First-principles data

Task: estimate the r2SCAN result for Rh3In4 (space group R-3m).
Answer: volume per atom 18.3 Å³/atom

Task: estimate the r2SCAN result for Li2Ac3Tl4 (space group C2/m).
Answer: number of electrons in occupied 6d states per Ac atom 2.1, occupied Ac 6d band center relative to the Fermi level -2.06 eV, number of electrons in occupied 5f states per Ac atom 0.3, occupied Ac 5f band center relative to the Fermi level -2.51 eV, number of electrons in occupied 6s states per Tl atom 1.3 and occupied Tl 6s band center relative to the Fermi level -6.65 eV

Task: estimate the r2SCAN+U result for Ac2AlVO6 (space group C2/m, No. 12).
Answer: aluminum electric field gradient (V_zz) -0.28 ×10²¹ V/m², EFG asymmetry parameter η at the Al site 0.01, magnitude of the Al quadrupole coupling constant 0.983 MHz, highest zero-field quadrupole resonance frequency of the Al nuclei 0.295 MHz, actinium electric field gradient (V_zz) 3.98 ×10²¹ V/m² and EFG asymmetry parameter η at the Ac site 0.21

Task: estimate the r2SCAN+U result for CoAu2InO6 (space group C2/c, No. 15).
Answer: number of electrons in occupied 5p states per In atom 0.7, centroid of the occupied In 5p PDOS (E_VBM = 0) -3.97 eV, number of electrons in occupied 2p states per O atom 4.9 and centroid of the occupied O 2p PDOS (E_VBM = 0) -3.52 eV

Task: estimate the r2SCAN shifted to the HSE06 gap result for Th3P2N2 (space group R-3m, No. 166).
Answer: long-wavelength index of refraction 3.20, ε_∞ 10.3, n at 589 nm 3.84, long-wavelength birefringence 0.009, Δn(589 nm) 0.066 and direct absorption onset at α = 1 μm⁻¹ 1.81 eV

Q: What does r2SCAN give for ScMnAl (space group Imma, No. 74)?
A: The elastic constant C44 is 72.5 GPa, the elastic constant C55 is 70.3 GPa and the elastic constant C66 is 59.7 GPa.

Q: What does r2SCAN give for Y6PSe2S3 (space group C2/m, No. 12)?
A: The number of electrons in occupied 4d states per Y atom is 2.1, the number of electrons in occupied 3p states per P atom is 3.9, the occupied P 3p band center relative to the Fermi level is -3.60 eV, the number of electrons in occupied 4p states per Se atom is 4.7, the occupied Se 4p band center relative to the Fermi level is -4.99 eV and the number of electrons in occupied 3p states per S atom is 4.6.

Task: estimate the r2SCAN result for TiSn(PO4)2 (space group P21/m).
Answer: density of states effective mass for electrons 7.9 m_0, N_c at 300 K 5.6e+20 per cm³, CB1–CB2 separation 0.00 eV, effective mass of a hole (m*_h) 4.3 m_0, m_h* (DOS) 6.6 m_0 and N_v at 300 K 4.2e+20 per cm³

Q: What does r2SCAN+U+rVV10 give for Tl2CaFeCl6 (space group P21/c)?
A: The E above hull is 20 meV atom⁻¹, the density ρ is 4.56 g/cc and the ΔE_f with SOC is -1.619 eV per atom.

Q: What does r2SCAN give for Ca3Pt2As3 (space group Cmcm)?
A: The R at λ = 450 nm is 41 %, the R at λ = 550 nm is 42 %, the R at λ = 633 nm is 42 % and the R at λ = 650 nm is 42 %.

Task: estimate the r2SCAN result for Sc2CoSn2 (space group I4_1/amd, No. 141).
Answer: Bader volume averaged over Sc sites 12.4 Å³, Bader volume averaged over Co sites 17.7 Å³ and Bader volume averaged over Sn sites 29.3 Å³

Q: What does r2SCAN give for BaMgAu5Si2 (space group P4/mmm, No. 123)?
A: The L* (CIELAB colour) is 81, the a* is 3, the b* coordinate in CIELAB colour space is 3 and the chroma C* is 4.